RPBE on r²SCAN geometries run on ZrC in Fm3̄m, Zr vacancy migration, matrix self-diffusion (remark: not checked against measurements; a lower resting form isn't counted; activation energies built on it missed their lab check) finished: migration barrier in all three dimensions = 4.43 eV
r2SCAN run on WSi₂ in I4/mmm, W–vacancy pair on the Si sublattice (remark: this method missed its lab check on diffusion in compounds; a lower path may exist; uses lower magnetic states in which it wasn't relaxed) finished: activation energy for migration along [001] = 3.47 eV
HSE06 run on Cu₂O in Pn3̄m, interstitial K diffusion, path: the lowest for long-range travel, charge +1 (remark: not checked against measurements) finished: activation energy for migration = 0.45 eV
r2SCAN run on NbSi2 in P6222, Sb migration by the interstitial mechanism (remark: not checked against measurements) finished: diffusion barrier along [001] = 2.44 eV, migration barrier in all three dimensions = 2.77 eV, solution energy at the highest saddle point, relative to bulk Sb = 6.93 eV
r2SCAN run on c-BN, interstitial Al diffusion, path: the lowest for long-range travel, charge +3 (remark: not checked against measurements) finished: activation energy for migration = 2.63 eV, ΔVm (> 0 if the migration barrier rises under compression) = 1.4 Å^3, rate of change of the diffusion barrier with equibiaxial tensile strain in the (001) plane = -56 meV/%, minimum strain derivative of the migration barrier over orientations, uniaxial stress along [110] (tensile strain positive) = -148 meV/%, maximum strain derivative of the migration barrier over orientations, uniaxial stress along [110] (tensile strain positive) = 92 meV/%
RPBE on r²SCAN geometries run on Ti₂N in P4₂/mnm, interstitial Na diffusion (remark: not checked against measurements) finished: diffusion barrier along [001] = 0.08 eV, migration barrier in all three dimensions = 2.37 eV, solution energy at the highest saddle point, relative to bulk Na = 6.25 eV
optB86b-vdW on r²SCAN geometries run on Ta₄N₃ in I4/mmm, interstitial Au diffusion, vacancy-ordered rock-salt structure (remark: not checked against measurements; a lower path may be missing) finished: in-plane migration barrier, (001) plane = 4.33 eV, upper bound on the 3D migration barrier = 4.74 eV, solution energy at the highest saddle point, relative to bulk Au = 10.12 eV
optB86b-vdW on r²SCAN geometries run on RuSi in Pm3̄m, vacancy-mediated Na diffusion, substitutional on the Ru site, paired with V_Ru (remark: not checked against measurements; an upper bound; sensitive to the numerical settings; activation energies built on it missed their lab check) finished: migration barrier in all three dimensions = 3.49 eV, highest transition-state energy among the impurity hops, referenced to the ground-state impurity–vacancy complex = 1.31 eV
r2SCAN run on Nb₄N₃ in I4/mmm, interstitial Pd diffusion (remark: not checked against measurements) finished: in-plane migration barrier, (001) plane = 3.16 eV, upper bound on the 3D migration barrier = 4.05 eV, solution energy at the highest saddle point, relative to bulk Pd = 7.21 eV
PBEsol on r²SCAN geometries run on TiC in Fm3̄m, vacancy-mediated Be diffusion, substitutional on the C site, paired with V_C (remark: not checked against measurements; activation energies built on it missed their lab check) finished: migration barrier in all three dimensions = 2.14 eV, highest transition-state energy among the impurity hops, referenced to the ground-state impurity–vacancy complex = 1.00 eV
optB86b-vdW on r²SCAN geometries run on ScAl in Pm-3m, Ru migration by the vacancy mechanism, on Al's site, paired with a vacancy of Al (remark: not checked against measurements; the whole cell distorts, so it may depend on the cell's size; an upper bound; activation energies built on it missed their lab check) finished: migration barrier in all three dimensions = 2.62 eV, highest transition-state energy among the impurity hops, referenced to the ground-state impurity–vacancy complex = 2.58 eV